DFT results

formula, case, method, remark, "initial-state Zr 3d binding energy shift due to the defect, for a single atom 3.0 Å from the defect centre [eV]", "initial-state O 1s binding-energy shift caused by the defect (one atom 3.1 Å from the defect's centre, the 4th highest in value of 4 sorts there) [eV]", "defect-induced O 1s core-level binding energy shift (initial-state approximation, single atom at 3.1 Å from the defect centre, 3rd highest in value of 4 groups there) [eV]", defect-induced initial-state O 1s binding-energy shift for one atom 3.1 Å from the defect center (2nd highest value among 4 site types at that distance) [eV], "initial-state ΔBE(O 1s) due to the defect (single atom, highest ΔBE of 4 site types 3.1 Å from defect center) [eV]", "initial-state Zr 3d binding energy shift due to the defect, for a single atom 3.1 Å from the defect centre [eV]"
non-crystalline ZrO2 layer over a non-crystalline SiO2 underlayer, "O vacancy (charge 0; 2.8 Å into the amorphous ZrO2 from the interface; nearest its centre are O at 1.5 Å, O at 1.6 Å and Zr at 1.6 Å) in a stack", PBEsol on HSE06 geometries, atoms' shifts narrowly missed their lab check; one small model of the interface; includes a wider rearrangement of the stack; atoms move off their sites, -0.51, -0.35, -0.07, 0.08, 0.53, -0.18